DFT results

With PBE (216 sites) and PyCCE, we obtain for the diamond NV⁻ colour centre with strain components of (+1.5, −0.5, 0)% at a ¹³C concentration of 0.5% a Fermi contact hyperfine coupling a of ¹³C at C1 of 112 MHz, a nuclear memory count per defect centre of 0.177 and a Ramsey decay time of 3.98 µs.